Simulation summary

Na2Cu5Si4O14 (P-1) by r2SCAN+U → MFP above which phonons contribute half of κL at 300 K from the Boltzmann transport equation with r²SCAN+U 47.3 nm, four-phonon contribution to the total scattering rate of heat-carrying phonons at 300 K (BTE, r2SCAN+U) 11.0 %
Sb2O3 (Fd-3m), (111) surface by r2SCAN → VBM depth below vacuum 6.3 eV
N5Y4Zr (I4/m) by r2SCAN → r2SCAN resistivity of a square wire of width 8 nm at 300 K, including any spin-orbit correction 42.8 μΩ·cm, electron Drude lifetime τD at T = 300 K from r2SCAN, with spin–orbit correction if any 13.0 fs, r2SCAN Ziman electron-phonon resistivity at 77 K, SOC-corrected where applicable 1.58 μΩ·cm, plasma energy ħω_p calculated with r2SCAN, including any SOC shift 4.04 eV, phonon-limited TCR at 300 K (r2SCAN, including any SOC correction) 0.461 % per K, resistivity along the most resistive direction divided by that along the least resistive (r²SCAN, any spin-orbit correction included) 1.06
SrCaYBiO6 (P-1) by r2SCAN → magnetic moment 0.0 μ_B/atom
CaFeTeO6 (C2) by r2SCAN → magnetic moment 0.0 μ_B/atom
In4SbSe3 (I4/mmm) by r2SCAN+rVV10 → bulk modulus B 61 GPa
Cu9SrZn2 (I4_1/amd) by r2SCAN → mean imaginary relative permittivity ε″ due to interband transitions in the 800–2500 nm range 51.6, volume-normalized absorption cross-section of a small spherical particle in water, averaged over λ = 700–1350 nm 1.7 μm² per μm³, volume-normalized absorption cross-section of a small spherical particle in water, averaged over λ = 400–700 nm 23.7 μm² per μm³
O7Sc2Sn2 (P2_1/c) by G0W0 with spin-orbit coupling → computed energy gap 4.8 eV